compound & case & functional & remark & result \\
\hline
C at the Σ7 (111) twist grain boundary in fcc Cu & interstitial, 0.86 solute atoms per nm² & LAK + Landauer transport & the same calculation in r2SCAN missed its lab check on pure metals' clean boundaries; the solute changed the boundary's structure; may not be converged & added area-specific resistance vs. the undoped boundary 0.071 fΩ m²; area-specific resistance 0.176 fΩ m²; average electron reflection coefficient 16.4 %; conductance per area from the Landauer formula 0.9330 ×10¹⁵ S/m² \\
symmetric Σ7 (321)[$\bar{1}$11] tilt grain boundary in NiAl (CsCl structure) decorated with Al on Ni sites & 1.09 solute atoms per nm² & LAK + Landauer transport & the same calculation in r2SCAN missed its lab check on pure metals' clean boundaries; may not be converged & added area-specific resistance vs. the undoped boundary 0.044 fΩ m²; area-specific resistance 0.834 fΩ m²; average electron reflection coefficient 46.5 %; conductance per area from the Landauer formula 0.5576 ×10¹⁵ S/m² \\
Cl substituting for Al at the Σ3 (112)[1-10] symmetric tilt grain boundary in CsCl-type RuAl & 2.29 solute atoms per nm² & r²SCAN + Landauer transport & this method missed its lab check on pure metals' clean boundaries; may not be converged & added area-specific resistance vs. the undoped boundary 0.338 fΩ m²; area-specific resistance 0.993 fΩ m²; average electron reflection coefficient 57.6 %; conductance per area from the Landauer formula 0.5799 ×10¹⁵ S/m² \\
Co at the Σ11 (113)[1-10] symmetric tilt grain boundary in fcc Ir & substituting for Ir, 1.17 solute atoms per nm² & PBEsol + Landauer transport & the same calculation in r2SCAN missed its lab check on pure metals' clean boundaries; what a magnetic solute adds depends strongly on the functional; may not be converged & added area-specific resistance vs. the undoped boundary 0.027 fΩ m²; area-specific resistance 0.306 fΩ m²; average electron reflection coefficient 38.6 %; conductance per area from the Landauer formula 1.261 ×10¹⁵ S/m² \\
N solute at the Σ19(116)[1$\bar{1}$0] symmetric tilt GB in bcc Mo & interstitial, 1.63 solute atoms per nm² & PBEsol + Landauer transport & the same calculation in r2SCAN missed its lab check on pure metals' clean boundaries; may not be converged & added area-specific resistance vs. the undoped boundary -0.108 fΩ m²; area-specific resistance 0.712 fΩ m²; average electron reflection coefficient 47.5 %; conductance per area from the Landauer formula 0.6673 ×10¹⁵ S/m² \\
fcc Rh asymmetric Σ75 grain boundary (3 $\bar{4}$ 0)/(2 $\bar{1}$1 10) (52.2°) with interstitial C & site ranked 3 of 141 from the most stable by a learned potential, 0.92 solute atoms per nm² & r²SCAN + Landauer transport & this method missed its lab check on pure metals' clean boundaries & added area-specific resistance vs. the undoped boundary 0.014 fΩ m²; area-specific resistance 0.428 fΩ m²; mean probability of electron backscattering into the (3 $\bar{4}$ 0) grain for incidence from that grain 50.2 %; mean probability of electron backscattering into the (2 $\bar{1}$1 10) grain for incidence from that grain 49.6 %; conductance per area from the Landauer formula 1.166 ×10¹⁵ S/m² \\
O atom occupying a grain-boundary interstice in hcp Ru, asymmetric 22° boundary, (10 $\bar{9}$ $\bar{1}$ 7)/(5 $\bar{1}$1 6 7) & site ranked 1 of 136 from the most stable by a learned potential, 0.84 solute atoms per nm² & r²SCAN + Landauer transport & this method missed its lab check on pure metals' clean boundaries & added area-specific resistance vs. the undoped boundary 0.040 fΩ m²; area-specific resistance 0.703 fΩ m²; mean probability of electron backscattering into the (10 $\bar{9}$ $\bar{1}$ 7) grain for incidence from that grain 52.2 %; mean probability of electron backscattering into the (5 $\bar{1}$1 6 7) grain for incidence from that grain 53.3 %; conductance per area from the Landauer formula 0.7508 ×10¹⁵ S/m² \\
S_Ni substitutional defect at the (101) twin boundary of MnP-type NiSi & 0.99 solute atoms per nm² & r²SCAN + Landauer transport & this method missed its lab check on pure metals' clean boundaries; a lower structure may exist; may not be converged & added area-specific resistance vs. the undoped boundary -0.090 fΩ m²; area-specific resistance 1.59 fΩ m²; average electron reflection coefficient 49.7 %; conductance per area from the Landauer formula 0.3135 ×10¹⁵ S/m² \\
substitutional Al on Sc sites at the Σ5 (210)[001] STGB in L1₂ Al$_{3}$Sc & 0.89 solute atoms per nm² & r²SCAN + Landauer transport & this method missed its lab check on pure metals' clean boundaries; may not be converged & added area-specific resistance vs. the undoped boundary 0.16 fΩ m²; area-specific resistance 1.70 fΩ m²; average electron reflection coefficient 49.5 %; conductance per area from the Landauer formula 0.2910 ×10¹⁵ S/m² \\
Co at the Σ3 (111) symmetric tilt boundary about [1$\bar{1}$0] in bcc W & interstitial, 1.44 solute atoms per nm² & LAK + Landauer transport & the same calculation in r2SCAN missed its lab check on pure metals' clean boundaries; may not be converged & added area-specific resistance vs. the undoped boundary -0.24 fΩ m²; area-specific resistance 1.43 fΩ m²; average electron reflection coefficient 51.4 %; conductance per area from the Landauer formula 0.3583 ×10¹⁵ S/m² \\
Ti substituting for Si at the (011) twin boundary in C54 TiSi$_{2}$ & 0.88 solute atoms per nm², with a the shortest axis and c the longest & PBEsol + Landauer transport & the same calculation in r2SCAN missed its lab check on pure metals' clean boundaries; may not be converged & added area-specific resistance vs. the undoped boundary 0.266 fΩ m²; area-specific resistance 1.05 fΩ m²; average electron reflection coefficient 39.1 %; conductance per area from the Landauer formula 0.3725 ×10¹⁵ S/m² \\
Al substituting for Cu at the (211) twin boundary in θ-CuAl2 & 1.36 solute atoms per nm² & PBEsol + Landauer transport & the same calculation in r2SCAN missed its lab check on pure metals' clean boundaries; may include another fault beside the boundary; may not be converged & added area-specific resistance vs. the undoped boundary 0.027 fΩ m²; area-specific resistance 0.893 fΩ m²; average electron reflection coefficient 46.8 %; conductance per area from the Landauer formula 0.5244 ×10¹⁵ S/m² \\
H at the asymmetric 60° grain boundary (-9 3 4)/(-5 -1 20) in C11b MoSi2 & lowest arrangement found, 3.32 solute atoms per nm² & PBEsol + Landauer transport & the same calculation in r2SCAN missed its lab check on pure metals' clean boundaries; the solute changed the boundary's structure; sensitive to the cell, as the crystal has few channels & added area-specific resistance vs. the undoped boundary 8.2 fΩ m²; area-specific resistance 26.7 fΩ m²; mean probability of electron backscattering into the ($\bar{9}$ 3 4) grain for incidence from that grain 77.0 %; mean probability of electron backscattering into the ($\bar{5}$ $\bar{1}$ 20) grain for incidence from that grain 81.1 %; conductance per area from the Landauer formula 0.02966 ×10¹⁵ S/m² \\
Ni_Co substitution at the Σ11 (113)[1$\bar{1}$0] STGB in CaF2-type CoSi$_{2}$ & 2.13 solute atoms per nm² & PBEsol + Landauer transport & the same calculation in r2SCAN missed its lab check on pure metals' clean boundaries; the solute hardly binds there; the solute's site lies off the boundary plane; may not be converged & added area-specific resistance vs. the undoped boundary 0.19 fΩ m²; area-specific resistance 2.07 fΩ m²; average electron reflection coefficient 62.6 %; conductance per area from the Landauer formula 0.3030 ×10¹⁵ S/m² \\